Calculated properties

* diffusion of the interstitial C along the coincidence interface of Al-terminated θ-CuAl2(001) with Ta-terminated WC-type TaN(0001), matched at 3:15 surface cells, rotated by 15°, TaN strained by 0.1% and -3.7%: RPBE (remark: the same calculation in r2SCAN missed its lab check; an idealized interface; some host atoms leave their sites in the lowest form) point-defect segregation energy from bulk CuAl₂ (negative if exothermic) -0.42 eV
* diffusion of the interstitial O along the coincidence interface of Al-terminated θ-CuAl2(001) with O-terminated α-quartz SiO2(0001), matched at 3:5 surface cells, rotated by 15°, SiO2 strained by 3.5% and -0.4%: PBEsol (remark: the same calculation in r2SCAN missed its lab check; an idealized interface) point-defect segregation energy from bulk CuAl₂ (negative if exothermic) -1.01 eV